## Si₅CGe₄ (space group R3m)
LDA results
remark: doubtful: it includes the strain energy of another functional's geometry
formation energy: 0.2 eV atom⁻¹

## HfZr₂TiS₄O₄ (space group C2)
PBEsol results
formation energy: -2.2 eV atom⁻¹

## InAlGa₂O₆ (space group R3)
LDA results
remark: doubtful: it includes the strain energy of another functional's geometry
formation energy: -2.4 eV atom⁻¹

## IrWO₅ (space group Amm2)
PBEsol results
formation energy: -1.4 eV atom⁻¹

## Bi₂Cl₅F (space group I4/mmm)
r2SCAN results
formation energy: -1.3 eV atom⁻¹

## LiPd₂Sn (space group Fm-3m)
LDA results
remark: doubtful: it includes the strain energy of another functional's geometry
formation energy: -0.7 eV atom⁻¹

## Ge₄SnSiN₈ (space group R3m)
r2SCAN results
remark: doubtful: it includes the strain energy of another functional's geometry
formation energy: -0.1 eV atom⁻¹

## Cu3Au-type MnPt₃
optB86b-vdW results
remark: doubtful: it includes the strain energy of another functional's geometry
formation energy: -0.3 eV atom⁻¹

## Ge₁₈SnC₅ (space group P31m)
PBE+D3 results
remark: doubtful: it includes the strain energy of another functional's geometry
formation energy: 0.5 eV atom⁻¹

## TiVCo2Si2 (space group Pmn21)
r2SCAN results
remark: doubtful: it includes the strain energy of another functional's geometry
formation energy: -0.7 eV atom⁻¹

## Al₃InN₄ (space group Cmmm)
SevenNet-l3i5 (machine-learned potential) results
formation energy: -0.7 eV atom⁻¹

## hexagonal FeTe
PET-OMat-S (machine-learned potential) results
formation energy: 0.1 eV atom⁻¹

## Si₄GeC₃ (space group P-43m)
PBE results
remark: doubtful: it includes the strain energy of another functional's geometry
formation energy: 0.2 eV atom⁻¹

## WMoS₂Te₂ (space group Cm)
r2SCAN+D3(BJ) results
formation energy: -0.6 eV atom⁻¹

## K₂BiPb₃ (space group R-3m)
r2SCAN results
remark: doubtful: the k-mesh, or the interpolation on it, may be too coarse
formation energy: -0.3 eV atom⁻¹

## Li3In (space group I4/mmm)
PBE results
formation energy: -0.2 eV atom⁻¹

## Cu₂WS₂Se₂ (space group P2)
PET-OMat-S+D3(BJ) (machine-learned potential) results
formation energy: -0.3 eV atom⁻¹

## InNbSe₂Te₂ (space group P2/m)
LDA results
remark: doubtful: it includes the strain energy of another functional's geometry
formation energy: -0.4 eV atom⁻¹

## AgCuAl₂ (space group Pmmm)
PBEsol results
formation energy: -0.1 eV atom⁻¹

## ZrSi₂N₄ (space group Cc)
PBE results
formation energy: -1.1 eV atom⁻¹

## InAl₂As₃ (space group Imm2)
PBE results
formation energy: -0.4 eV atom⁻¹

## Zr₃NbMo₂N₆ (space group Cm)
LAK results
remark: doubtful: it includes the strain energy of another functional's geometry
formation energy: -1.1 eV atom⁻¹

## NbSnS₄ (space group P2/m)
PBE+D3(BJ) results
formation energy: -0.8 eV atom⁻¹

## SnSi₃ (space group I-42d)
PBEsol results
remark: doubtful: it includes the strain energy of another functional's geometry
formation energy: 0.3 eV atom⁻¹

## Sn₂GeSeTe₂ (space group P3m1)
r2SCAN results
formation energy: -0.2 eV atom⁻¹

## Ag4TiS4 (space group I-42m)
PET-MAD-S 1.6 (machine-learned potential) results
formation energy: -0.6 eV atom⁻¹

## Ta₂Nb₂PN₃ (space group C2)
PET-MAD-S 1.6 (machine-learned potential) results
formation energy: -1.0 eV atom⁻¹

## Sr₂ZrSnO₆ (space group Fm-3m)
PBEsol results
formation energy: -2.9 eV atom⁻¹

## CdGeN₂ (space group P3m1)
PBE results
remark: doubtful: it includes the strain energy of another functional's geometry
formation energy: 0.4 eV atom⁻¹

## WReS₂TeSe (space group Pm)
PET-OMat-S (machine-learned potential) results
remark: doubtful: it includes the strain energy of another functional's geometry
formation energy: -0.3 eV atom⁻¹

## CdMg₂ZnSe₄ (space group P-42m)
PBE results
formation energy: -0.9 eV atom⁻¹

## Al₂BN₃, isolated sheet
PBEsol results
formation energy: -0.9 eV atom⁻¹